First-principles data

Task: estimate the r²SCAN result for Ca3Al2Si4 [C2/m, monoclinic].
Answer: elastic constant C11 74.2 GPa, elastic constant C12 56.3 GPa, elastic constant C13 25.7 GPa, elastic constant C22 146 GPa, elastic constant C23 20.9 GPa and elastic constant C33 133 GPa

Task: estimate the r²SCAN result for Co2Rh7 [P-31m, trigonal].
Answer: Bader partial charge averaged over Co sites 0.42 e and Bader partial charge averaged over Rh sites -0.12 e

Task: estimate the r2SCAN+U result for Ca2CrNbO6 [P21/c, monoclinic].
Answer: Vzz at the Ca nucleus -2.09 ×10²¹ V/m², asymmetry parameter η of the Ca EFG tensor 0.28, unsigned quadrupole coupling constant (QCC) of Ca 2.06 MHz, highest-frequency Ca NQR line 0.437 MHz, Vzz at the Cr nucleus -0.30 ×10²¹ V/m² and asymmetry parameter η of the Cr EFG tensor 0.31

Task: estimate the r²SCAN result for Zr4W3 [P6/mmm, hexagonal].
Answer: unscreened free-carrier plasma energy ħω_p 4.11 eV, lowest principal unscreened plasma frequency 3.55 eV, energy of the lowest plasmon mode 9.73 eV, LSPR quality factor −ε′/ε″ (λ = 633 nm) 0.03, solar absorptance at zero transmittance 37 % and T_vis of a 10 nm film 14 %

Q: What does r²SCAN give for GdCuPb [P63mc, hexagonal]?
A: The unsigned quadrupole coupling constant (QCC) of Cu is 1.11 MHz, the highest-frequency Cu NQR line is 0.569 MHz, the Vzz at the Pb nucleus is 16.5 ×10²¹ V/m² and the asymmetry parameter η of the Pb EFG tensor is 0.02.

Task: estimate the r2SCAN+rVV10 result for anti-PbCl2-type rubidium sulfide.
Answer: DOS effective mass md* of the conduction band 0.32 m_e, Nc at room temperature 4.5e+18 cm^-3, energy separation between the two lowest conduction bands 1.08 eV, effective mass of holes 2.8 m_e, density-of-states mass md* for holes 2.8 m_e and Nv at room temperature 1.2e+20 cm^-3

Q: What does r2SCAN+U give for bismuth nickelate [P21/m, monoclinic]?
A: The Bader partial charge averaged over Bi sites is 2.20 e, the Bader partial charge averaged over Ni sites is 1.33 e and the Bader partial charge averaged over O sites is -1.18 e.

Task: estimate the r²SCAN result for La3Ag2Sn4 [C2/m, monoclinic].
Answer: theoretical electronic band gap Eg with SOC included 0.00 eV

Q: What does r2SCAN shifted to the HSE06 gap give for hexagonal lithium iodate?
A: The refractive index at 589 nm (E ⊥ c) is 2.04 and the index of refraction for c-polarized light (589 nm) is 1.81.
As measured, LiIO3 (P63) has a refractive index of 1.883 (hexagonal, in the basal plane) and a refractive index of 1.7168 (single crystal, along c).

Task: estimate the r²SCAN result for barium phosphate [R-3m, rhombohedral].
Answer: bulk modulus 80 GPa

Q: What does r2SCAN+rVV10 give for dehydroxylated pyrophyllite (Al2Si4O11) [P-1, triclinic]?
A: The B/G ratio is 1.50, the longitudinal speed of sound is 6.41 km/s, the vt is 3.81 km/s, the average sound velocity is 4.22 km/s, the Debye temperature (ΘD) is 537 K and the κL,min is 1.4 W/mK.

Task: estimate the r²SCAN result for Ag4InGa2 [Cmmm, orthorhombic].
Answer: theoretical band gap 0.00 eV